{"compound": "TiV2AlC2", "space_group": "P63/mmc", "method": "DFT (r2SCAN)", "B0 [GPa]": 200}